HSE run on Pt_Ti substitutional defect at the Si(111)/C49-TiSi2(131) interface, 2D concentration of 1.3×10¹⁴ atoms per cm² (remark: another sort of site lies lower; an idealized interface; the same calculation in r2SCAN failed its lab check) finished: energy on the substitutional site in the first atomic layer of Si relative to the main interface site = -0.76 eV, E(X_Ti, first atomic layer of C49-TiSi2) − E(X, main interface site) = 0.00 eV, impurity energy on the titanium sublattice deep inside C49-TiSi2, measured from the main interface site = 2.26 eV
r²SCAN run on B substituting for Ge or Si at the NiSi0.5Ge0.5(010)/Si0.5Ge0.5(001) interface, 2D concentration of 1.62×10¹⁴ atoms per cm² (remark: an idealized interface; this method failed its lab check) finished: E(Ge site, bulk Si0.5Ge0.5) − E(main interface site) = 0.94 eV, E(Si site, bulk Si0.5Ge0.5) − E(main interface site) = 0.92 eV, energy for Ge-site substitution in the seventh Si0.5Ge0.5 atomic plane with respect to the main interfacial site = 0.90 eV, energy relative to the main interface site (Si site, third atomic layer of Si0.5Ge0.5) = 0.66 eV, energy on the Si site in the first atomic layer of Si0.5Ge0.5 relative to the main interface site = 0.92 eV, energy on the Si site in the first atomic layer of NiSi0.5Ge0.5 relative to the main interface site = 0.00 eV
HSE run on Bi in place of Si at the interface of NiSi2(001) on Si(001), 1.69×10¹⁴ per cm² (remark: an idealized interface; the same calculation in r2SCAN failed its lab check) finished: relative energy when substituting for Si in the bulk-like region of Si (main interface site = 0) = 0.18 eV, energy at the substitutional site in the third Si atomic layer relative to the main interface site = 0.00 eV, E(Si site, bulk NiSi2) − E(main interface site) = 1.45 eV
r²SCAN run on nitrogen substituted for arsenic or phosphorus at the interface between In0.5Ga0.5P and the GaAs(001) substrate, 2D concentration of 1.56×10¹⁴ atoms per cm² finished: E(As site, bulk GaAs) − E(main interface site) = 0.25 eV, energy for As-site substitution in the seventh GaAs atomic plane with respect to the main interfacial site = 0.26 eV, energy relative to the main interface site (As site, third atomic layer of GaAs) = 0.26 eV, energy on the As site in the first atomic layer of GaAs relative to the main interface site = 0.09 eV, relative energy (P site in the 2nd atomic layer of In0.5Ga0.5P vs. main interface site) = 0.00 eV, E(P site, bulk In0.5Ga0.5P) − E(main interface site) = 0.01 eV
HSE run on C in place of Si at the interface of CoSi2(001) on Si(001), with half a plane of Co, 1.69×10¹⁴ per cm² (remark: another sort of site lies lower; the contact is strongly strained; a lone dopant may differ; an idealized interface; the same calculation in r2SCAN failed its lab check) finished: relative energy when substituting for Si in the bulk-like region of Si (main interface site = 0) = 0.16 eV, energy at the substitutional site in the third Si atomic layer relative to the main interface site = 0.10 eV, ΔE (substituting for Si in Si atomic layer 2, relative to the main interface site) = 0.00 eV, energy change on moving from the main interface site to an interstitial site in the interface = -0.15 eV, E(Si site, bulk CoSi2) − E(main interface site) = 2.46 eV
r²SCAN run on selenium impurity on the Si site at a graded Si(110)/SiO2 interface, 2D concentration of 1.59×10¹⁴ atoms per cm² (remark: another sort of site lies lower; energies inside the oxide are probably several eV too high; a lone dopant may differ; an idealized interface; this method failed its lab check) finished: relative energy when substituting for Si in the bulk-like region of Si (main interface site = 0) = 1.12 eV, energy on the substitutional site in the fifth atomic layer of Si relative to the main interface site = 1.16 eV, energy on the substitutional site in the first atomic layer of Si relative to the main interface site = 0.00 eV, ΔE (substituting for Si in Si atomic layer 2, relative to the main interface site) = 0.85 eV, relative defect energy of X_Si in the interface, referred to the main interface site = 0.26 eV, relative defect energy of X_O in the interface, referred to the main interface site = -1.76 eV
r²SCAN run on NiSi(001) contact to Si(001) with tellurium substituted for silicon at the interface, 2D concentration of 1.12×10¹⁴ atoms per cm² (remark: a nearly equal site gives another shift; the contact is strongly strained; an idealized interface; this method failed its lab check) finished: relative energy when substituting for Si in the bulk-like region of Si (main interface site = 0) = 2.27 eV, substitutional impurity energy in the seventh atomic plane of silicon, referenced to the principal interface site = 2.04 eV, energy at the substitutional site in the third Si atomic layer relative to the main interface site = 0.65 eV, ΔE (substituting for Si in Si atomic layer 2, relative to the main interface site) = 0.04 eV, energy on the substitutional site in the first atomic layer of Si relative to the main interface site = 0.00 eV, relative energy (Si site in the 2nd atomic layer of NiSi vs. main interface site) = 0.19 eV
HSE run on (010)-oriented TiSi contact on (110)-oriented silicon, with gallium substituted for silicon at the interface, 2D concentration of 1.59×10¹⁴ atoms per cm² (remark: the contact is strongly strained; an idealized interface; the same calculation in r2SCAN failed its lab check) finished: relative energy when substituting for Si in the bulk-like region of Si (main interface site = 0) = 1.46 eV, energy at the substitutional site in the third Si atomic layer relative to the main interface site = 0.99 eV, energy on the substitutional site in the first atomic layer of Si relative to the main interface site = 0.00 eV, E(Si site, bulk TiSi) − E(main interface site) = 1.19 eV
HSE run on F as an interstitial at the interface of NiSi2(001) on Si(001), 1.69×10¹⁴ per cm² (remark: another sort of site lies lower; an idealized interface; the same calculation in r2SCAN failed its lab check) finished: interstitial energy in the silicon interior with respect to the main interface site = 1.12 eV, energy change on moving from the main interface site to an interstitial site in the interface = 0.00 eV, energy of an interstitial in bulk NiSi2 relative to the main interface site = 2.26 eV
r²SCAN run on (001)-oriented TiSi contact on (111)-oriented silicon, with phosphorus substituted for silicon at the interface, 2D concentration of 1.95×10¹⁴ atoms per cm² (remark: the contact is strongly strained; an idealized interface; this method failed its lab check) finished: energy relative to the main interface site (Si site, third atomic layer of TiSi) = 0.58 eV, E(Si site, bulk TiSi) − E(main interface site) = 0.61 eV
r²SCAN run on S_Si at the SiO2/Si(001) interface, interface model with a dimer, 2D concentration of 1.69×10¹⁴ atoms per cm² (remark: another sort of site lies lower; energies inside the oxide are probably several eV too high; a lone dopant may differ; an idealized interface; this method failed its lab check) finished: relative energy when substituting for Si in the bulk-like region of Si (main interface site = 0) = 0.98 eV, substitutional dopant energy in the sixth silicon atomic layer from the interface, referenced to the primary interface site = 1.01 eV, energy at the substitutional site in the third Si atomic layer relative to the main interface site = 0.15 eV, ΔE (substituting for Si in Si atomic layer 2, relative to the main interface site) = 0.00 eV, energy on the substitutional site in the first atomic layer of Si relative to the main interface site = 0.67 eV, relative defect energy of X_O in the interface, referred to the main interface site = -1.65 eV
r²SCAN run on phosphorus occupying the arsenic site at the boundary between the In0.5Al0.5As layer and the underlying In0.5Ga0.5As(001), 2D concentration of 1.44×10¹⁴ atoms per cm² finished: E(As site, bulk In0.5Ga0.5As) − E(main interface site) = 0.06 eV, energy for As-site substitution in the seventh In0.5Ga0.5As atomic plane with respect to the main interfacial site = 0.06 eV, energy relative to the main interface site (As site, third atomic layer of In0.5Ga0.5As) = 0.05 eV, energy on the As site in the first atomic layer of In0.5Ga0.5As relative to the main interface site = 0.03 eV, relative energy (As site in the 2nd atomic layer of In0.5Al0.5As vs. main interface site) = 0.00 eV, E(As site, bulk In0.5Al0.5As) − E(main interface site) = 0.00 eV
r²SCAN run on chlorine interstitial at the interface between AlN and the GaN(0001) substrate, 2D concentration of 2.85×10¹⁴ atoms per cm² finished: energy of an interstitial in bulk GaN relative to the main interface site = 0.21 eV, energy change on moving from the main interface site to an interstitial site in the interface = 0.00 eV, energy of an interstitial in bulk AlN relative to the main interface site = 0.47 eV
HSE run on Pt in place of W at the interface of WSi2(110) on Si(001), 1.12×10¹⁴ per cm² (remark: another sort of site lies lower; an idealized interface; the same calculation in r2SCAN failed its lab check) finished: relative defect energy of X_Si in the interface, referred to the main interface site = -0.09 eV, relative energy (W site in the 2nd atomic layer of WSi2 vs. main interface site) = 0.00 eV, E(W site, bulk WSi2) − E(main interface site) = 2.68 eV
r²SCAN run on substitutional Ti at the SiO2/Si(001) interface, Si site, abrupt interface model, 2D concentration of 1.69×10¹⁴ atoms per cm² (remark: another sort of site lies lower; energies inside the oxide are probably several eV too high; an idealized interface; this method failed its lab check) finished: E(Si site, bulk SiO2) − E(main interface site) = 0.21 eV
HSE run on carbon replacing silicon at the interface between type-A NiSi2(111) and Si(111), 2D concentration of 1.95×10¹⁴ atoms per cm² (remark: another sort of site lies lower; a lone dopant may differ; an idealized interface; the same calculation in r2SCAN failed its lab check) finished: relative energy when substituting for Si in the bulk-like region of Si (main interface site = 0) = 0.11 eV, energy at the substitutional site in the third Si atomic layer relative to the main interface site = 0.11 eV, ΔE (substituting for Si in Si atomic layer 2, relative to the main interface site) = 0.00 eV, energy on the substitutional site in the first atomic layer of Si relative to the main interface site = 0.07 eV, E(Si site, bulk NiSi2) − E(main interface site) = 2.28 eV
r²SCAN run on (0001)-oriented Ti5Si3 contact on (111)-oriented silicon, with nitrogen substituted for silicon at the interface, 2D concentration of 1.95×10¹⁴ atoms per cm² (remark: another sort of site lies lower; the contact is strongly strained; a lone dopant may differ; an idealized interface; this method failed its lab check) finished: relative energy when substituting for Si in the bulk-like region of Si (main interface site = 0) = 4.18 eV, interstitial energy in the silicon interior with respect to the main interface site = 3.90 eV, substitutional dopant energy in the sixth silicon atomic layer from the interface, referenced to the primary interface site = 3.96 eV, energy at the substitutional site in the third Si atomic layer relative to the main interface site = 3.58 eV, energy on the substitutional site in the first atomic layer of Si relative to the main interface site = 2.01 eV, relative energy (Si site in the 2nd atomic layer of Ti5Si3 vs. main interface site) = 0.00 eV
r²SCAN run on Mg-for-Ga substitution at the NiAl/GaAs interface, NiAl(001) ∥ GaAs(001), 2D concentration of 1.56×10¹⁴ atoms per cm² (remark: a lone dopant may differ; an idealized interface; this method failed its lab check on Si and Ge) finished: E(Ga site, bulk GaAs) − E(main interface site) = 0.95 eV, energy at the Ga site in the sixth atomic layer of GaAs relative to the main interface site = 0.81 eV, energy with respect to the main interfacial site when substituting for gallium in the fourth atomic layer of GaAs = 0.67 eV, relative energy (Ga site in the 2nd atomic layer of GaAs vs. main interface site) = 0.00 eV
r²SCAN run on C substituting for Ge or Si at the Si/Si0.75Ge0.25(001) interface, 2D concentration of 1.66×10¹⁴ atoms per cm² (remark: the alloy is an ordered stand-in) finished: E(Si site, bulk Si0.75Ge0.25) − E(main interface site) = 0.14 eV, E(Ge site, bulk Si0.75Ge0.25) − E(main interface site) = 0.09 eV, energy at the Ge site in the sixth atomic layer of Si0.75Ge0.25 relative to the main interface site = 0.10 eV, energy relative to the main interface site (Si site, third atomic layer of Si0.75Ge0.25) = 0.07 eV, energy on the Si site in the first atomic layer of Si0.75Ge0.25 relative to the main interface site = 0.15 eV, energy on the substitutional site in the first atomic layer of Si relative to the main interface site = 0.03 eV
HSE run on As substituting for P at the Au(001)/InP(001) interface, 2D concentration of 1.43×10¹⁴ atoms per cm² (remark: an idealized interface; the same calculation in r2SCAN failed its lab check on Si and Ge) finished: E(P site, bulk InP) − E(main interface site) = 0.06 eV, energy with respect to the main interfacial site when substituting for phosphorus in the fourth atomic layer of InP = 0.05 eV, relative energy (P site in the 2nd atomic layer of InP vs. main interface site) = 0.00 eV
HSE run on germanium substituting for gallium at the Au(001)/β-Ga2O3(100) interface, 2D concentration of 2.83×10¹⁴ atoms per cm² (remark: a lone dopant may differ; an idealized interface; the same calculation in r2SCAN failed its lab check on Si and Ge) finished: ΔE(X_Ga, bulk β-Ga2O3), referenced to the main interface site = 0.56 eV, ΔE(X_Ga, 4th atomic layer of β-Ga2O3) vs. main interface site = 0.25 eV, ΔE(X_Ga, 1st atomic layer of β-Ga2O3) vs. main interface site = 0.00 eV
r²SCAN run on hydrogen in an interstitial site at the Si(001)/SiO2 interface, abrupt-interface model, 2D concentration of 1.69×10¹⁴ atoms per cm² (remark: another sort of site lies lower; a nearly equal site gives another shift; energies inside the oxide are probably several eV too high; an idealized interface; this method failed its lab check) finished: interstitial energy in the silicon interior with respect to the main interface site = 0.09 eV, energy change on moving from the main interface site to an interstitial site in the interface = 0.00 eV, relative defect energy of X_O in the interface, referred to the main interface site = -0.61 eV, E(O site, bulk SiO2) − E(main interface site) = 0.47 eV, energy of an interstitial in bulk SiO2 relative to the main interface site = 0.68 eV
r²SCAN run on Sn in place of Si at the interface of NiSi(101) on Si(111), 1.95×10¹⁴ per cm² (remark: an idealized interface; this method failed its lab check) finished: relative energy when substituting for Si in the bulk-like region of Si (main interface site = 0) = 0.54 eV, substitutional dopant energy in the sixth silicon atomic layer from the interface, referenced to the primary interface site = 0.51 eV, energy at the substitutional site in the third Si atomic layer relative to the main interface site = 0.41 eV, ΔE (substituting for Si in Si atomic layer 2, relative to the main interface site) = 0.30 eV, energy on the substitutional site in the first atomic layer of Si relative to the main interface site = 0.35 eV, energy on the Si site in the first atomic layer of NiSi relative to the main interface site = 0.00 eV
r²SCAN run on substitutional Ge on the Si site at the GaP/Si(001) interface, 2D concentration of 1.69×10¹⁴ atoms per cm² finished: relative energy when substituting for Si in the bulk-like region of Si (main interface site = 0) = 0.04 eV, substitutional impurity energy in the seventh atomic plane of silicon, referenced to the principal interface site = 0.04 eV, energy at the substitutional site in the third Si atomic layer relative to the main interface site = 0.04 eV, ΔE (substituting for Si in Si atomic layer 2, relative to the main interface site) = 0.00 eV, energy on the substitutional site in the first atomic layer of Si relative to the main interface site = 0.19 eV